Computed values

DFT-r2SCAN run on ScPd5Ag2, (100) surface slab, approximately 8 Å in thickness, {110}-oriented in the parent tetragonal frame, zinc in place of the outermost silver finished: workfunction = 4.43 eV
DFT-r2SCAN run on Y2GeAs (0 0 1) (Cmcm, No. 63), 4.0 Å thick layer finished: ionization potential = 3.04 eV
rVV10 run on ordered Sn0.1Si0.9 (I-4, No. 82) finished: calculated largest spacing between adjacent energy levels near the Fermi level = 0.646 eV, calculated energy gap between occupied and unoccupied states = 0.646 eV
r2SCAN-L run on 6R-TaSe2, Sb_Se defect (site 2 of 4), substituted fraction x = 1/16 (remark: doubtful: it includes the strain energy of another functional's geometry) finished: substitutional energy = 2.19 eV
DFT-HSE06 run on Ti13Co2 (P-1, No. 2) finished: DOS near EF (about ±0.4 eV) = 0.745 states/eV per atom
DFT-r2SCAN run on SrGa2O4 (I-42d, No. 122) finished: lattice parameter along the a axis = 7.731 Å, c lattice constant = 6.269 Å
MACE-MPA-0 (machine-learned potential) run on AgCu5 (P4/mmm, No. 123) (remark: without LO-TO splitting) finished: highest phonon wavenumber at q = 0 (without LO–TO splitting) = 225 cm⁻¹
DFT-r2SCAN run on Ni6In2C (Fm-3m) finished: DOS near EF (about ±0.4 eV) = 0.507 states/eV per atom
HSE06@PBE run on CdSeO4 (1 0 0) (Pmn2_1, No. 31), 13.1 Å thick layer finished: calculated smallest valence-to-conduction band gap at the same k-point = 4.244 eV
PET-OMat-S (machine-learned potential) run on CoPt3Ni3 (R3m) (remark: without LO-TO splitting) finished: highest phonon wavenumber at q = 0 (without LO–TO splitting) = 271 cm⁻¹
r2SCAN+SOC run on La2IrRhB2N2 (0 0 1) (P-4m2, No. 115), 22.5 Å thick layer finished: workfunction = 1.85 eV
DFT-PBEsol run on YPdZnGe2 (I-4m2, No. 119), neutral Zn_Pd defect, 25-atom supercell, referenced to the pure elements finished: formation enthalpy = 1.60 eV